At the HSE12 level, Cd4ZnSeSTe3 (Cm) (remark: doubtful: it includes the strain energy of another functional's geometry) shows an energy of mixing from ZnCd4Se2Te3 and ZnCd4S2Te3 in the Cm structure of 4.545 meV/atom.